Computed values

| formula | symmetry | functional | result | measured |
|---|---|---|---|---|
| cubic Cs<sub>3</sub>SbTe<sub>4</sub> | I-43m, #217 | r²SCAN+rVV10 | density 4.60 g/cc; E<sub>hull</sub> (compound itself excluded from the hull) 37 meV per atom; atomization energy per atom 2.73 eV atom⁻¹ | - |
| B2 BeNi | - | DFT-r2SCAN | density 6.48 g/cc; atomization energy per atom 4.69 eV atom⁻¹; density of states at the Fermi energy 0.535 per eV per atom | density = 6.252 g/cm³ (X-ray density) |